First-principles data

crystal, symmetry, theory, Debye temperature from elastic constants [K]
Al6P2As3Sb, Pmm2, PET-OMAD-S+D3(BJ) (machine-learned potential), 374.7